Relaxed structures from a DFT study of CH3CHCH2 adsorbed on Al-terminated NiAl(100)

They can include metastable forms and reference structures, such as a clean host or a free molecule. Learned potentials proposed many of the starting structures, and made any amorphous part.

A slab (Al48C3H6Ni36), relaxed in rev-vdW-DF2 with the first 48 atoms held:
93
Lattice="10.3862 0 0 -3.9947 9.5872 0 0 0 25" pbc="T T F"
Al 1.997 0.4 6
Al 5.992 1.198 6
Al -0.399 1.997 6
Al 3.595 2.796 6
Al 7.59 3.595 6
Al 1.198 4.394 6
Al 5.193 5.193 6
Al -1.198 5.992 6
Al 2.796 6.791 6
Al 6.791 7.59 6
Al 0.399 8.389 6
Al 4.394 9.188 6
Ni 0 0 7.44
Ni 3.995 0.799 7.44
Ni 7.989 1.598 7.44
Ni 1.598 2.397 7.44
Ni 5.593 3.196 7.44
Ni -0.799 3.995 7.44
Ni 3.196 4.794 7.44
Ni 7.19 5.593 7.44
Ni 0.799 6.392 7.44
Ni 4.794 7.19 7.44
Ni -1.598 7.989 7.44
Ni 2.397 8.788 7.44
Al 1.997 0.4 8.881
Al 5.992 1.198 8.881
Al -0.399 1.997 8.881
Al 3.595 2.796 8.881
Al 7.59 3.595 8.881
Al 1.198 4.394 8.881
Al 5.193 5.193 8.881
Al -1.198 5.992 8.881
Al 2.796 6.791 8.881
Al 6.791 7.59 8.881
Al 0.399 8.389 8.881
Al 4.394 9.188 8.881
Ni 0 0 10.321
Ni 3.995 0.799 10.321
Ni 7.989 1.598 10.321
Ni 1.598 2.397 10.321
Ni 5.593 3.196 10.321
Ni -0.799 3.995 10.321
Ni 3.196 4.794 10.321
Ni 7.19 5.593 10.321
Ni 0.799 6.392 10.321
Ni 4.794 7.19 10.321
Ni -1.598 7.989 10.321
Ni 2.397 8.788 10.321
Al 1.998 0.411 11.78
Al 5.991 1.195 11.774
Al -0.432 1.985 11.77
Al 3.586 2.792 11.775
Al 7.577 3.574 11.768
Al 1.194 4.429 11.77
Al 5.197 5.158 11.769
Al -1.184 6.013 11.77
Al 2.804 6.798 11.775
Al 6.824 7.6 11.768
Al 0.4 8.393 11.776
Al 4.395 9.176 11.78
Ni 1.502 2.462 13.218
Ni -0.822 4.008 13.194
Ni 7.213 5.574 13.192
Ni 4.886 7.127 13.213
Ni 4.045 0.776 13.26
Ni 7.925 1.557 13.304
Ni 5.584 3.113 13.309
Ni 3.195 4.797 13.261
Ni 0.809 6.474 13.309
Ni -1.536 8.028 13.307
Ni 2.349 8.818 13.262
Ni -3.993 9.585 13.272
Al 1.996 0.474 14.579
Al -0.455 2.007 14.612
Al 3.525 2.777 14.569
Al 7.602 3.611 14.608
Al 1.166 4.446 14.612
Al 5.225 5.143 14.611
Al -1.21 5.975 14.607
Al 2.868 6.815 14.573
Al 6.844 7.574 14.608
Al 4.399 9.115 14.586
Al 6.007 1.19 14.819
Al 0.39 8.405 14.81
C 5.5 0.705 16.709
C 0.871 8.881 16.726
H 4.738 1.449 17.011
H 1.675 8.152 16.953
H 6.326 0.8 17.435
H -1.083 9.399 17.553
H -0.633 7.699 17.806
C -0.234 8.726 17.771
H 0.128 8.985 18.783

A slab (Al48C3H6Ni36), relaxed in rev-vdW-DF2 with the first 48 atoms held:
93
Lattice="10.3862 0 0 -3.9947 9.5872 0 0 0 25" pbc="T T F"
Al 1.997 0.4 6
Al 5.992 1.198 6
Al -0.399 1.997 6
Al 3.595 2.796 6
Al 7.59 3.595 6
Al 1.198 4.394 6
Al 5.193 5.193 6
Al -1.198 5.992 6
Al 2.796 6.791 6
Al 6.791 7.59 6
Al 0.399 8.389 6
Al 4.394 9.188 6
Ni 0 0 7.44
Ni 3.995 0.799 7.44
Ni 7.989 1.598 7.44
Ni 1.598 2.397 7.44
Ni 5.593 3.196 7.44
Ni -0.799 3.995 7.44
Ni 3.196 4.794 7.44
Ni 7.19 5.593 7.44
Ni 0.799 6.392 7.44
Ni 4.794 7.19 7.44
Ni -1.598 7.989 7.44
Ni 2.397 8.788 7.44
Al 1.997 0.4 8.881
Al 5.992 1.198 8.881
Al -0.399 1.997 8.881
Al 3.595 2.796 8.881
Al 7.59 3.595 8.881
Al 1.198 4.394 8.881
Al 5.193 5.193 8.881
Al -1.198 5.992 8.881
Al 2.796 6.791 8.881
Al 6.791 7.59 8.881
Al 0.399 8.389 8.881
Al 4.394 9.188 8.881
Ni 0 0 10.321
Ni 3.995 0.799 10.321
Ni 7.989 1.598 10.321
Ni 1.598 2.397 10.321
Ni 5.593 3.196 10.321
Ni -0.799 3.995 10.321
Ni 3.196 4.794 10.321
Ni 7.19 5.593 10.321
Ni 0.799 6.392 10.321
Ni 4.794 7.19 10.321
Ni -1.598 7.989 10.321
Ni 2.397 8.788 10.321
Al 2.007 0.404 11.776
Al 6.024 1.21 11.77
Al -0.399 2.001 11.774
Al 3.595 2.785 11.78
Al 7.589 3.607 11.78
Al 1.198 4.39 11.776
Al 5.16 5.183 11.768
Al -1.207 5.985 11.775
Al 2.782 6.77 11.769
Al 6.787 7.625 11.77
Al 0.403 8.354 11.77
Al 4.408 9.209 11.768
Ni 4.09 0.734 13.217
Ni 7.098 5.656 13.212
Ni 4.77 7.209 13.192
Ni 2.42 8.775 13.194
Ni 0.009 0.082 13.309
Ni 8.053 1.638 13.304
Ni 1.548 2.42 13.26
Ni 5.591 3.198 13.272
Ni -0.751 3.965 13.261
Ni 3.135 4.755 13.307
Ni 0.788 6.309 13.31
Ni -1.597 7.986 13.262
Al 2.068 0.419 14.569
Al 6.048 1.189 14.612
Al 3.597 2.723 14.579
Al 7.586 3.668 14.586
Al 5.141 5.209 14.608
Al -1.27 5.967 14.573
Al 2.806 6.808 14.607
Al 6.758 7.639 14.611
Al 0.432 8.337 14.612
Al 4.382 9.172 14.609
Al -0.414 2.006 14.818
Al 1.208 4.377 14.81
C 0.092 2.491 16.709
C 0.72 3.905 16.726
H -0.09 4.63 16.944
H 0.858 1.75 17.009
H -0.733 2.391 17.436
H 2.67 3.401 17.571
C 1.814 4.069 17.781
H 2.206 5.099 17.817
H 1.446 3.809 18.79

A slab (Al48C3H6Ni36), relaxed in rev-vdW-DF2 with the first 48 atoms held:
93
Lattice="10.3862 0 0 -3.9947 9.5872 0 0 0 25" pbc="T T F"
Al 1.997 0.4 6
Al 5.992 1.198 6
Al -0.399 1.997 6
Al 3.595 2.796 6
Al 7.59 3.595 6
Al 1.198 4.394 6
Al 5.193 5.193 6
Al -1.198 5.992 6
Al 2.796 6.791 6
Al 6.791 7.59 6
Al 0.399 8.389 6
Al 4.394 9.188 6
Ni 0 0 7.44
Ni 3.995 0.799 7.44
Ni 7.989 1.598 7.44
Ni 1.598 2.397 7.44
Ni 5.593 3.196 7.44
Ni -0.799 3.995 7.44
Ni 3.196 4.794 7.44
Ni 7.19 5.593 7.44
Ni 0.799 6.392 7.44
Ni 4.794 7.19 7.44
Ni -1.598 7.989 7.44
Ni 2.397 8.788 7.44
Al 1.997 0.4 8.881
Al 5.992 1.198 8.881
Al -0.399 1.997 8.881
Al 3.595 2.796 8.881
Al 7.59 3.595 8.881
Al 1.198 4.394 8.881
Al 5.193 5.193 8.881
Al -1.198 5.992 8.881
Al 2.796 6.791 8.881
Al 6.791 7.59 8.881
Al 0.399 8.389 8.881
Al 4.394 9.188 8.881
Ni 0 0 10.321
Ni 3.995 0.799 10.321
Ni 7.989 1.598 10.321
Ni 1.598 2.397 10.321
Ni 5.593 3.196 10.321
Ni -0.799 3.995 10.321
Ni 3.196 4.794 10.321
Ni 7.19 5.593 10.321
Ni 0.799 6.392 10.321
Ni 4.794 7.19 10.321
Ni -1.598 7.989 10.321
Ni 2.397 8.788 10.321
Al 2.012 0.42 11.769
Al 6 1.205 11.775
Al -0.367 2.008 11.768
Al 3.595 2.8 11.776
Al 7.59 3.584 11.78
Al 1.199 4.406 11.779
Al 5.192 5.189 11.774
Al -1.231 5.98 11.77
Al 2.787 6.786 11.775
Al 6.777 7.568 11.768
Al 0.395 8.424 11.77
Al 4.398 9.152 11.769
Ni 8.081 1.535 13.213
Ni 0.704 6.456 13.217
Ni -1.621 8.002 13.194
Ni -3.971 9.569 13.192
Ni 4.006 0.882 13.309
Ni 1.659 2.435 13.306
Ni 5.545 3.225 13.262
Ni -0.798 3.992 13.272
Ni 3.245 4.771 13.26
Ni 7.126 5.552 13.304
Ni 4.785 7.108 13.309
Ni 2.396 8.792 13.262
Al 1.987 0.383 14.607
Al 6.063 1.223 14.573
Al -0.347 1.981 14.608
Al 7.594 3.522 14.586
Al 1.197 4.468 14.579
Al -1.254 6.002 14.612
Al 2.726 6.772 14.569
Al 6.802 7.606 14.609
Al 0.367 8.44 14.612
Al 4.426 9.138 14.61
Al 3.585 2.813 14.81
Al 5.208 5.185 14.819
C 4.07 3.286 16.726
C 4.696 4.7 16.708
H 4.879 2.56 16.946
H 3.928 5.44 17.005
H 5.518 4.802 17.439
H 2.117 3.789 17.566
H 2.583 2.093 17.816
C 2.973 3.123 17.778
H 3.34 3.385 18.787
